With HSE06 on r2SCAN geometries, we obtain for a Zn atom (bonded to 4 O; 3.60 Å from the defect) at an O vacancy (charge 0; the missing O was bonded to 4 Zn; nearest metals Zn at 1.3 Å, Zn at 1.7 Å, Zn at 1.8 Å, Zn at 2.9 Å and Zn at 3.5 Å) in amorphous gallium zinc oxide with an atomic Ga:Zn ratio of 1:5 (remark: such values missed their lab check; a learned potential made the glass) a quadrupole coupling C_Q of ⁶⁷Zn of 14.8 MHz.

With r²SCAN, we obtain for an O atom (bonded to 3 Ga; to 3 Ga and 1 Zn without the defect; 2.23 Å from the defect) at an O vacancy (charge 0; the missing O was bonded to 3 In and 1 Ga; nearest metals In at 1.7 Å, In at 2.3 Å, Ga at 2.5 Å, Ga at 2.8 Å and In at 2.8 Å) in amorphous oxide with a metal composition of In:Ga:Zn = 2:3:1 (remark: such values missed their lab check; a learned potential made the glass; the sign means little, as η is near 1) a quadrupole coupling C_Q of ¹⁷O of 5.10 MHz and a field-gradient asymmetry η of 0.98.

With PBEsol + non-self-consistent spin-orbit coupling on rescaled r2SCAN geometries, we obtain for a free-standing 2.45 nm thick (0001) film of Ta2N in P-3m1 (15 atomic layers, both faces Ta-terminated and cut 1.26 Å above the next N layer) a density of states at the Fermi level of 0.345 states/(eV atom).

With LAK on r2SCAN geometries, we obtain for a Zn atom (bonded to 5 O; to 4 O without the defect; 2.41 Å from the defect) at interstitial H (charge -1; as a hydroxyl; nearest metals Zn at 2.4 Å, Zn at 2.6 Å, Ga at 2.7 Å, In at 2.7 Å and In at 3.0 Å) in amorphous oxide with a metal composition of In:Ga:Zn = 3:2:1 (remark: such values missed their lab check; a learned potential made the glass; metals trap two of the electrons, and in HSE06 such forms are almost never as stable as charge +1; includes a lasting rearrangement of the glass) a quadrupole coupling C_Q of ⁶⁷Zn of 17.0 MHz.

With r²SCAN, we obtain for an As vacancy near the pseudomorphic In0.5Ga0.5P/GaAs(001) interface (2.1 Å into the GaAs from interface 1, at a site bonded to 4 Ga, Fermi level at the VBM of GaAs, against grey As) (remark: one site in one model; not checked against measurements) a formation energy (charge +3) of 3.85 eV, a formation energy (charge +2) of 3.67 eV, a formation energy (charge +1) of 3.25 eV, a formation energy (charge 0) of 3.75 eV and a formation energy (charge -1) of 4.24 eV.

Calculations on the reaction O-WCl4* + ZnEt2 → O-WEtCl3* + ZnEtCl (ligand swap with a co-reactant; following O-H* + WCl5 → O-WCl4* + HCl; the grafted W is bonded to one O and one OH of the surface) on low-cristobalite SiO2(101) with 4.9 single silanol groups per square nanometre (1.63 nm² supercell) with transition-state theory on HSE06-D3(BJ)//r2SCAN+rVV10 (remark: not checked against measurements) yield a log10 of the rate constant of crossing the barrier in s⁻¹ (from the adsorbed state, 100 °C) of 11.4, a log10 of the rate constant of crossing the barrier in s⁻¹ (from the adsorbed state, 200 °C) of 11.8, a log10 of the rate constant of crossing the barrier in s⁻¹ (from the adsorbed state, 300 °C) of 12.0 and a log10 of the rate constant of crossing the barrier in s⁻¹ (from the adsorbed state, 400 °C) of 12.2.

With r2SCAN with HSE06 band edges + a polaron self-interaction correction, we obtain for an Er substitutional on Hf in hafnium zirconate in P21 (chemically ordered alloy) (remark: a charge may not be stable; the host's gap may be too narrow; the carriers probably lie mostly on the host's atoms; this method missed its lab check; 4f levels left out) a transition level above valence band (0/-1) of 0.81 eV and a transition level below conduction band (0/-1) of 4.89 eV.

Calculations on Ge on C(111) diamond fully capped with H (one per top C atom), single-adatom limit with r2SCAN+rVV10 (remark: this method missed its lab check on barriers) yield a hopping diffusion barrier in the easiest direction of 0.069 eV.

With HSE06 ΔSCF, we obtain for a Si atom (bonded to 2 Si at 2.35 to 2.37 Å, 1 Ge at 2.39 Å and 1 Sb at 2.56 Å; bonded to the added Sb; 1.8 Å into the Si0.75Ge0.25 from the Si0.75Ge0.25/SiO2 interface at the channel's upper face) at a Si dangling bond (backed by one Ge, one O and one Si) with Sb in place of the Si (charge 0; 0.3 Å into the Si0.75Ge0.25 from the Si0.75Ge0.25/SiO2 interface at the channel's upper face) in a stack of HfO2/SiO2 on strained Si0.75Ge0.25(001) with the in-plane lattice constant of Si (remark: atoms' shifts narrowly missed their lab check; one small model of the interface; the alloy is an ordered stand-in; the frozen core made Si's shifts 12% too large in test molecules) a core-level Si 2p binding-energy shift (relative to the same atom without the defect) of 0.05 eV.

Calculations on the vapor-phase conversion of IrCl(CO)3 and SiCl3 into Ir(CO)3 and SiCl4 by an abstraction mechanism with r2SCAN-D4//ωB97X-D3(BJ) (remark: the same calculation in ωB97M-V missed its lab check on transition metals' reaction enthalpies; strong spin-orbit coupling is left out) yield a reaction enthalpy at 298 K of -66.0 kJ/mol.

Calculations on substitutional Bi paired with substitutional Pt in elemental silicon (overall spin moment 0 μB when the defect charge is +1, 1 μB when it is 0) with HSE06 + one-dimensional multiphonon theory (remark: the spin is unsure; the carrier changes its orbital on the way; from an extrapolated curve; other routes probably dominate; such values missed their lab check badly, and real capture can be far faster) yield a direct multiphonon capture cross-section at 300 K (electron capture at charge +1) of 3.6e-20 cm², a direct multiphonon capture cross-section at 150 K (electron capture at charge +1) of 2.6e-23 cm², a direct multiphonon capture cross-section at 450 K (electron capture at charge +1) of 1.1e-18 cm², a direct multiphonon capture coefficient at 300 K (electron capture at charge +1) of 7.4e-13 cm³/s and an activation energy of the capture cross-section near 300 K (electron capture at charge +1) of 0.25 eV.

Calculations on Mo((CH3)3CN)2Cl2 adsorbed on Mo(110) precovered with 11.4 Si per nm² (1.75 nm² cell) with r2SCAN+rVV10//rev-vdW-DF2 (remark: the same calculation in rev-vdW-DF2 missed its lab check on clean surfaces; the surface itself rearranges; an adsorbed state may be short-lived; it may split as it lands; the clean surface was searched harder than the layer) yield a change in adsorption energy from the clean surface (positive if weaker) of 3.08 eV.